Calculations on the HgZnSeTe(11-20) surface in P3m1 (d_slab = 4.3 Å) with PBEsol yield a surface energy of 0.20 J/m2.

With LDA, we obtain for neutral interstitial oxygen in hcp titanium (36 atoms per supercell) a mean density of states in a window of roughly ±0.4 eV centred on EF of 1.304 states/eV per atom.

With PBE, we obtain for the (100) surface of TiW4 in C2/m (6.5 Å film) an average distance from each atom to its closest neighbor of 2.612 angstrom, a slab thickness d between the centres of the outermost atoms of 4.842 angstrom and a minimum nearest-neighbour distance of 2.571 angstrom.

Calculations on TiMoWSnS8 in P-1 with r2SCAN yield an average nearest-neighbor distance around W (CN = 6) of 2.411 angstrom.